Computed values

| crystal | system | theory | remark | result |
|---|---|---|---|---|
| Sc3RuC4/Ge(110) | - | r²SCAN with HSE06 band edges | this method failed its lab check | n-type SBH 0.47 eV; p-type SBH 0.18 eV |
| LaSF(001) (P4/nmm)/ZnFe2O4(100) (Fd-3m) | - | r²SCAN+rVV10 with HSE06 band edges | - | valence-band offset (LaSF minus ZnFe2O4) -0.09 eV; conduction-band offset (LaSF minus ZnFe2O4) -0.62 eV |
| LiZn(111) (Fd-3m) on a La2O3(01-11) (P-3m1) substrate | - | r²SCAN+rVV10 | this method failed a lab check: work of separation | work per unit area to separate the interface into two free surfaces 0.98 J m-2 |
| NiAl(110)/h-BN monolayer junction | - | r²SCAN+rVV10 | - | unrelaxed W_sep 0.312 J m-2; interface distance d 3.618 Å; contact work function 4.907 eV; change in E_vac after adding the 2D layer -0.542 eV |
| CuS/AlGaN2(0001) | - | r²SCAN with HSE06 band edges | this method failed its lab check | n-type SBH 1.46 eV; p-type SBH 2.72 eV |
| Y2C/6H-SiC(0001) | - | r²SCAN with HSE06 band edges | this method failed its lab check | n-type SBH -0.26 eV; p-type SBH 3.16 eV |
| InP–In0.4375Al0.5625As heterointerface grown on In0.4375Al0.5625As(110) | - | HSE06 with spin–orbit coupling | - | conduction-band offset (In0.4375Al0.5625As minus InP) 0.299 eV; valence-band offset (InP minus In0.4375Al0.5625As) -0.122 eV; computed Eg(InP) 1.408 eV; computed Eg(In0.4375Al0.5625As) 1.584 eV |
| TiW(111) (Fd-3m) [bcc (111)] on a Cu2WS4(001) (I-42m) substrate | - | r²SCAN+rVV10 | this method failed a lab check: work of separation | work per unit area to separate the interface into two free surfaces 3.02 J m-2 |
| ZrO2 with a largely disordered Zr3Y metal gate, with 2 interfacial O atoms per nm² | - | r²SCAN | a learned potential made the glass | Φm of the separated electrode 3.308 eV; rigid work of separation 4.292 J m-2 |
| interface between Rh(001) and GeO2(100) (rutile structure) | - | r²SCAN+rVV10 | - | interface spacing 1.56 Å |
| ScNi/Si(111) | - | r²SCAN with HSE06 band edges | this method failed its lab check | n-type SBH 0.18 eV; p-type SBH 0.94 eV |
| Sn in place of Si at the interface of NiSi2(111) on Si(111), type B | 1.95×10¹⁴ per cm² | HSE06 | an idealized interface; the same calculation in r2SCAN failed its lab check | n-type Schottky barrier height 0.76 eV; p-type Schottky barrier height 0.39 eV |
| HfO2(10-1) (P21/c) on a TiAl(101) (P4/mmm) substrate | - | r²SCAN+rVV10 | an idealized interface; this method failed its lab check | clamped-ion inverse interface capacitance -0.6 m²/F; additional equivalent oxide thickness (EOT) with clamped ions -0.2 Å |
| P-3m1 Ge2As2Te5(0001) on P63/mmc WS2(0001) | - | r²SCAN+rVV10 with HSE06 band edges | - | valence-band offset (Ge2As2Te5 minus WS2) 0.48 eV; conduction-band offset (Ge2As2Te5 minus WS2) -0.57 eV |
| Ta2Ni(101) (I4/mcm) on BN(110) (F-43m) | - | r²SCAN+rVV10 with HSE06 band edges | this method failed a lab check: a barrier's change between two metals on one substrate | n-type SBH 2.99 eV; p-type SBH 2.80 eV |
| R-3m KPrS2(0001) on P63mc ZnS(10-10) [4H polytype] | - | r²SCAN+rVV10 with HSE06 band edges | 4f levels left out | valence-band offset (KPrS2 minus ZnS) 3.01 eV; conduction-band offset (KPrS2 minus ZnS) 2.64 eV |